Calculated properties

When an O atom (bonded to 2 In and 2 Zn; 2.90 Å from the defect) at interstitial H (charge +1; as a hydroxyl; nearest metals Ga at 2.4 Å, In at 2.7 Å, Ga at 2.8 Å, Zn at 2.9 Å and Ga at 2.9 Å) in low-density amorphous InGaZnO4 (5.53 g/cm³) is calculated with LAK on r2SCAN geometries (remark: such values missed their lab check; a learned potential made the glass), the ¹⁷O NMR quadrupolar coupling parameter C_Q is -3.85 MHz.